Computed values

Calculations on LiNO2·H2O (space group P21/c) with r2SCAN+D4 yield a net magnetization of 0.00 μB/atom.
With r²SCAN, we obtain for HfTa11Si24 (space group C2) a net magnetization of 0.00 μB/atom.
Calculations on NiRh2 (space group I4/mmm) with r²SCAN (remark: the magnetic order is undecided) yield a net magnetization of 0.84 μB/atom.
With r²SCAN, we obtain for W23TcN48 (space group C222) a net magnetization of 0.00 μB/atom.
Calculations on Sc6SiS4 (space group C2/m) with r²SCAN yield a net magnetization of 0.00 μB/atom.
With r²SCAN, we obtain for Tb4PTe3 (space group Cmmm) (remark: 4f moments left out) a net magnetization of 0.00 μB/atom.
With r2SCAN+rVV10, we obtain for Nb3Ag2 (space group I4/mmm) a net magnetization of 0.00 μB/atom.
With r²SCAN, we obtain for Ca7V3N9 (space group P2_1) a net magnetization of 0.00 μB/atom.
With r²SCAN, we obtain for TaCd8Zn7Si16P32 (space group I-4) (remark: the magnetic order is undecided) a net magnetization of 0.02 μB/atom.
With r²SCAN, we obtain for Pd8Au2Hg (space group C2/m) (remark: the magnetic order is undecided) a net magnetization of 0.07 μB/atom.
Calculations on La4Ge2Sb (space group I-42d) with r²SCAN (remark: the magnetic order is undecided) yield a net magnetization of 0.08 μB/atom.
Calculations on Bi4MnFe3O12 (space group P1) with r²SCAN yield a net magnetization of 0.05 μB/atom.
With r2SCAN+U, we obtain for Ba8SrCa7Mo8F56 (space group P1) (remark: the magnetic order is undecided) a net magnetization of 0.30 μB/atom.
Calculations on LiMgCuAl (space group F-43m) with r²SCAN yield a net magnetization of 0.00 μB/atom.
Calculations on Ta3MoS8 (space group Cm) with r2SCAN+rVV10 yield a net magnetization of 0.00 μB/atom.
With r²SCAN, we obtain for HgIn4P4S (space group R3m) a net magnetization of 0.00 μB/atom.